transition-state theory on HSE06-D3(BJ)//r2SCAN+rVV10 predicts that the reaction Y-O-H* + SiCl4 → Y-O-SiCl3* + HCl (next cycle's ligand exchange; following O-H* + YCp3 → O-Y(C5H5)2* + CpH and then O-Y(C5H5)2* + H2O → O-Y(C5H5)(OH)* + CpH and then O-Y(C5H5)(OH)* + H2O → O-Y(OH)2* + CpH; the grafted Y is bonded to three O and one OH of the surface) on α-cristobalite SiO2(101) with 4.9 single silanols per nm² (1.63 nm² cell) (remark: r2SCAN+rVV10 missed its lab check on barriers; a barrierless path may exist; a higher saddle may lie on the way; a surface group had already gained or lost an atom, unlike in the equation; the starting fragment isn't quite the equation's) has a log10 of the barrier-crossing rate in s⁻¹ per vacant site from the gas phase at 200 °C and 1 Torr of 4.5, a log10 of the barrier-crossing rate in s⁻¹ per vacant site from the gas phase at 300 °C and 1 Torr of 3.8, a log10 of the barrier-crossing rate in s⁻¹ per vacant site from the gas phase at 400 °C and 1 Torr of 3.4, a log10 of the rate constant (s⁻¹) for reaction from the adsorbed state at 100 °C of 4.5, a log10 of the rate constant (s⁻¹) for reaction from the adsorbed state at 200 °C of 6.4 and a log10 of the rate constant (s⁻¹) for reaction from the adsorbed state at 300 °C of 7.6.

transition-state theory on RPBE//r2SCAN+rVV10 gives the etch step (*Ge)3GeBr + H2O(g) → (*Ge)2GeBr(OH) + *GeH (H2O breaking the Ge-Ge back bond) on Ge(111), with one Br on each top Ge atom (1.25 nm² cell) (remark: r2SCAN+rVV10 missed its lab check on barriers) a log10 r (r in s⁻¹ per free site) from the gas phase at 1 Torr, 25 °C of -49.3, a log10 r (r in s⁻¹ per free site) from the gas phase at 1 Torr, 250 °C of -27.2 and a log10 r (r in s⁻¹ per free site) from the gas phase at 1 Torr, 600 °C of -15.3.